First-principles data

HSEsol predicts that the Nb2Mo2CN3(110) surface (P2/m) (5.1 Å film) (remark: doubtful: it includes the strain energy of another functional's geometry) has a γ_surf of 2.74 J/m².
DFT (LDA) predicts that the (001) surface of Ir2Rh (Immm) (12.1 Å film) has a near-Fermi-level density of states (DOS, window half-width ≈ 0.2 eV) of 1.407 states/eV per atom.